First-principles data

Compound  Symmetry  Case  Functional  Density of states within about 0.4 eV of the Fermi energy [states/eV per atom]
HfZrTi2Nb4Ge4  Amm2  at 8 GPa  r2SCAN  0.492
ZrTi4Se10  P-3m1  on the lattice of ZrTi4S10  r2SCAN  0.283